DFT results

Ga6PAs2Sb3 (space group Cm), neutral P-on-Ga antisite (next to 2 As and 2 Sb), 36-atom cell by HSE (remark: doubtful: the k-points may have missed a band edge, or a crossing of bands) -> calculated widest gap near the Fermi level 0.350 eV, calculated gap between filled and empty levels 0.350 eV
RuCu2Al3 (space group P4/mmm), neutral Ru vacancy, 24-atom cell by optB88-vdW (remark: doubtful) -> density of states within about 0.4 eV of the Fermi level 0.282 states/eV per atom
Sc<sub>2</sub>SnN, (11-20) thin film, thickness ≈ 10 Å, indices referred to the ordered cell, Lu substituted for the outermost Sc by r²SCAN -> density of states within about 0.2 eV of the Fermi level 0.456 states/eV per atom
BaRhIn2 (space group Cmcm), (001) surface, 4.0 Å film by r²SCAN -> density of states within about 0.2 eV of the Fermi level 1.242 states/eV per atom
tin sesquiselenide (space group R-3c, #167) by vdW-DF2 -> calculated band gap 0.00 eV
In<sub>2</sub>Al<sub>3</sub>P<sub>5</sub> (space group I-4m2, #119), neutral In<sub>Al</sub> (site 2 of 2), supercell size: 30 atoms by r²SCAN -> mean outward shift of the defect site's first shell of neighbours 0.141 Å, largest shift of a host atom 0.141 Å
CoNi<sub>2</sub> (100) surface (space group C2/c, #15), 8.0 Å thin film by GGA-PBEsol -> density of states within about 0.2 eV of the Fermi level 1.276 states/eV per atom, spin polarisation near the Fermi level -74.94 %, largest spin moment on one atom 1.825 μB
ScMnRh<sub>6</sub> (space group Pmmm, #47) by HSE -> largest spin moment on one atom 4.252 μB
ZrRhCuIn, (110) thin film, roughly 9 Å in thickness, outermost Cu sites occupied by Au by LDA -> work function 4.11 eV
Ta<sub>4</sub>Mo<sub>5</sub> (space group I4/mmm, #139), Nb<sub>Ta</sub>, 1/12 substitution by r2SCAN+SOC (remark: doubtful: it includes the strain energy of another functional's geometry) -> substitution energy 0.08 eV
Pb<sub>3</sub>Sn<sub>2</sub>Se<sub>4</sub>Te (space group Cm, #8), neutral V<sub>Pb</sub> (site 3 of 3), 30-atom cell, μ<sub>i</sub> = μ<sub>i</sub>(pure element) by r²SCAN (remark: doubtful) -> defect formation energy 1.41 eV
AgCuGa<sub>4</sub> (101) surface (space group P4/mmm, #123), 13.7 Å thin film by GGA-PBEsol -> calculated band gap 0.00 eV